Simulation summary

We ran r2SCAN+D3(BJ) on a sheet of SrI2 in R-3m (1 layer) and found that its E_vac − E_VBM is 7.22 eV.
We ran PET-MAD-S 1.6 (machine-learned potential) on CdHg₂Te₃ (cadmium mercury telluride) in F222 and found that its cell volume per atom is 28.4 A^3/atom.
When TiCo₂Se₃ (titanium cobalt selenide) in P2₁/m is calculated with HSE06 hybrid DFT (remark: doubtful: it includes the strain energy of another functional's geometry), the E_f is -0.79 eV/atom.
We ran HSE06 hybrid DFT on the (010) face of Ir-Ni-Cu-Al compound Ir₂NiCu₂Al₅ in Amm2 (d_slab = 6.3 Å) and found that its calculated E_gap is 0.00 eV.
When a neutral B interstitial in NbRh2Cu in P4/mmm (32-atom cell) is calculated with GAM, the DOS near EF (about ±0.4 eV) is 0.667 states/eV per atom.
We ran HSE12 on the Fe_Pt defect in Ba₃PtO₄ (barium platinum oxide) in I4/mmm (1 in every 4 substituted) and found that its calculated energy separation between the highest filled and lowest empty states is 2.437 eV, its cell spin magnetic moment is 2 Bohr magnetons and its largest on-site spin moment is 2.141 Bohr magnetons.
We ran MS1 on Sc2BiSbO8 in Cmmm and found that its calculated Eg (direct) is 1.209 eV.
When the neutral Te_Se defect (site 4 of 5) in Zn₆Se₅Te in Cm (periodic cell with 36 atoms) is calculated with DD-RSH-CAM, the calculated width of the largest electronic gap close to EF is 2.651 eV and the calculated energy separation between the highest filled and lowest empty states is 2.651 eV.
When a (100)-oriented ordered BaSe₀.₈Te₀.₂ surface in Immm (d_slab = 4.7 Å) is calculated with r2SCAN meta-GGA, the surface energy σ is 0.50 J m-2.
We ran PET-OMat-S+D3(BJ) (machine-learned potential) on Zn5Se3Te2 in R3m and found that its cell volume per atom is 24.8 A^3/atom.
When a free-standing 2D crystal of PtZrSSe₃ in Pm (2 monolayers) is calculated with HSE06+D3 (remark: doubtful), the conduction band minimum below the vacuum level is 4.58 eV.
We ran r2SCAN meta-GGA on TlLa₂NaSeS₃ in Pm and found that its E_f is -1.90 eV/atom.